Computed values

crystal & symmetry & system & functional & remark & surface formation energy [J m-2] \\
\hline
CaNi2SiAs & I4mm & (100) surface, 6.0 Å film & DFT (r2SCAN) & - & 1.31 \\
ordered ScIn0.8Ga0.2 (101) surface & P4/mmm, #123 & t_film = 9.4 Å & hybrid DFT (HSE06) & doubtful: it includes the strain energy of another functional's geometry & 1.34 \\
ZrNb2CN2 (10-10) surface & P-3m1, #164 & t_film = 8.2 Å & DFT-PBEsol & - & 2.68 \\
Y4Ge2N (001) surface & I4/mmm, #139 & t_film = 15.1 Å & DFT (r2SCAN) & - & 0.87 \\